crystal & symmetry & case & method & remark & result \\
\hline
Zr4Nb2C3N3 & P-3m1 & P-3m1 order with 17% unlike pairs & WC & - & density of states within about 0.4 eV of the Fermi level 0.281 states/eV per atom \\
Ca2Ni6P5 & I4/mmm & +3% uniaxial strain along [001], other dimensions held & PBEsol & - & density of states within about 0.4 eV of the Fermi level 0.582 states/eV per atom; energy relative to the unstrained cell 8.280 meV/atom; uniaxial stress, positive in tension 6.427 GPa \\
tetragonal Co₃Ru₂Si₁₀ & I4/mmm & - & WC & - & density of states within about 0.4 eV of the Fermi level 0.400 states/eV per atom \\
cubic FeCu₆GeS₈ & F-43m & - & PBE & - & density of states within about 0.4 eV of the Fermi level 0.511 states/eV per atom; spin polarisation near the Fermi level 8.40 %; largest spin moment on one atom 2.596 μB \\
orthorhombic ordered TaMo₀.₅W₀.₅Si₄ & C222 & - & PW91 & - & density of states within about 0.4 eV of the Fermi level 0.372 states/eV per atom \\
monoclinic W₃TaS₂Se₆ & Pm & +1.5% [001] uniaxial strain & GFN1-xTB (tight binding) & - & density of states within about 0.4 eV of the Fermi level 0.277 states/eV per atom; energy relative to the unstrained cell 0.864 meV/atom; uniaxial stress, positive in tension 1.002 GPa \\
Sc2AlB3N6 & P3m1 & - & r2SCAN+D3(BJ) & - & density of states within about 0.4 eV of the Fermi level 0.319 states/eV per atom \\
orthorhombic VTiO₄ & Pmn2₁ & (001)-plane biaxial strain: +1% & PBE & - & density of states within about 0.4 eV of the Fermi level 0.346 states/eV per atom; spin polarisation near the Fermi level 95.99 %; largest spin moment on one atom 0.979 μB \\
tetragonal CuAgRbBr₄ & P4/nmm & - & PBEsol & - & density of states within about 0.4 eV of the Fermi level 0.197 states/eV per atom; energy relative to the I-4m2 order 26.98 meV/atom \\
tetragonal MoZrSr₃O₇ & I4mm & - & PBE & doubtful & density of states within about 0.4 eV of the Fermi level 0.209 states/eV per atom; spin polarisation near the Fermi level 27.61 %; largest spin moment on one atom 1.026 μB \\
tetragonal ordered Hf₀.₅Zr₀.₅NbO₄ & P-4m2 & - & LDA & doubtful & density of states within about 0.4 eV of the Fermi level 0.510 states/eV per atom \\
HfTi4Se10 & P-3m1 & - & LDA & - & density of states within about 0.4 eV of the Fermi level 0.311 states/eV per atom \\